compound & system & theory & shortest bond from adsorbate F to surface Cu [Å] \\
\hline
F$_{2}$ on unpassivated, bare Cu(111) & coverage 1.14 per nm², reacted: split into 2 × F (on Cu), 1 F-F bond opened & rev-vdW-DF2 & 2.02 \\